First-principles data

dimerized Si(100) (2×1) with a monolayer of H, one on each dimer atom, Nb atom (bonded to H and 5 Cl) of intact adsorbed NbCl5, surface concentration Γ = 0.85 nm⁻² / r2SCAN ΔSCF on r2SCAN+rVV10 geometries (remark: not checked against measurements; less sure for a transition metal in a compound) / initial-state term of ΔEB(Nb 3d5/2) relative to Nb attached to 5 Cl in NbCl5 gas -0.50 eV